Calculated properties

Crystal & Space group & System & Method & Remark & Result \\
\hline
RbLaSnBr6 & P312 & +1% biaxial strain in the (11-20) plane & r2SCAN meta-GGA & without LO-TO splitting & highest zone-center phonon frequency 164 cm-1 \\
AuAlS2 & R-3m & - & DFT (PBEsol) & - & static dielectric constant 10.6 \\